Fddd TiGe2(001) on Im-3m W(111), fit 4 | r²SCAN+rVV10 | interfacial work of separation 4.06 J/m² | d_min (film–substrate) 2.46 Å | work function of TiGe2 minus that of W 0.0245 eV
InN(11-20) (P6_3mc)/ZnAl2Te4(100) (I-4) interface | r²SCAN+rVV10 | interfacial work of separation 0.327 J/m² | d_min (film–substrate) 3.05 Å | interface dipole Δ 0.674 eV
Cu2ZnSiS4(010) (Pmn2_1)/Bi2Se3(0001) (R-3m) interface | r²SCAN+rVV10 | interfacial work of separation 0.275 J/m² | d_min (film–substrate) 3.35 Å | interface dipole Δ -0.0367 eV
Ta2N(10-10) (P-31m)/HfZrO4(001) (P2_1) [ferroelectric hafnia (100)] interface | r²SCAN+rVV10 (remark: this method failed a lab check: work of separation) | interfacial work of separation 3.30 J/m²
Fm-3m HfO2(110) on C2/c BiVO4(010) | r²SCAN+rVV10 | interfacial work of separation 1.14 J/m² | d_min (film–substrate) 2.13 Å | interface dipole Δ -0.532 eV
Pr2O3(0001) (P-3m1)/ZnS(111)A (F-43m) interface | r²SCAN+rVV10 | interfacial work of separation 1.14 J/m² | d_min (film–substrate) 2.05 Å | interface dipole Δ -0.715 eV
BeS(110) (F-43m)/InGaP2(100) (P-4m2) [zincblende (110)] interface | r²SCAN+rVV10 | interfacial work of separation 0.275 J/m² | d_min (film–substrate) 2.21 Å | interface dipole Δ 0.0466 eV
Ni2B(110) (I4/mcm)/PbS(111) (Fm-3m) interface | r²SCAN+rVV10 (remark: this method failed a lab check: work of separation) | interfacial work of separation 2.01 J/m²